First-principles data

RbPb (I4$_{1}$/acd)
functional: DFT-HSE06
calculated min. direct gap: 1.02 eV
calculated band gap including spin-orbit coupling: 0.80 eV
calculated direct band gap with SOC: 0.94 eV